Simulation summary

compound & space group & functional & remark & result \\
\hline
LaNiGe3 & Fmm2 & r2SCAN & - & volume 18.8 Å³/atom \\
In2Ga4AsP3Sb2 & C2 & LMBJ & doubtful & hole mass (harmonic mean over directions) 0.178 m_e \\